A nanosheet of indium gallium selenide (InGaSe3) was studied in PBEsol+SOC (remark: doubtful), where its electron affinity equals 5.84 eV. TaPt3S6Se2 (P2/m, No. 10) ((100)-plane biaxial strain: +2%, cell clamped out of plane) was studied in PBE+D3(BJ), where its theoretical band gap equals 0.00 eV.